crystal  space group  case  method  remark  result
ordered Mg0.375Cd0.375Zn0.25O  Pmm2  biaxially strained by +3% in the (001) plane  r²SCAN  -  m_e* 0.23 m₀
ordered Si0.5Sn0.5  Pmma  uniaxially strained by -3% along [010]  r²SCAN  without LO-TO splitting  ω_max(Γ) 410 cm⁻¹
InAlPAs  R3m  -1% biaxial strain in the (0001) plane  GFN1-xTB (tight binding)  -  strain-induced change in total energy 1.589 meV/atom; average of the two in-plane principal stresses (tension taken as positive) -1.042 GPa
Bi2TiWO8  C2  -  RPBE  -  calculated E_g 1.99 eV